First-principles data

formula; symmetry; functional; B_0 [GPa]
Hf-Zn-Ga compound HfZn3Ga3; #166; DFT (PBEsol); 89
Ni-Pd-Au-In compound Ni2Pd2Au3In2; #8; r2SCAN meta-GGA; 154
NaLi2WO3F3; #146; DFT (PBEsol); 54
zirconium platinum nitride (Zr3PtN); #63; DFT (PBEsol); 183
La-Au-Zn-In compound LaAuZn2In; #119; DFT (PBEsol); 86
ordered Ba0.5Sr0.5O; #123; SG4; 82
Zr3GaN; Cmcm; MACE-MPA-0 (machine-learned potential); 147
gadolinium scandium oxide (GdScO3); #11; DFT (PBEsol); 81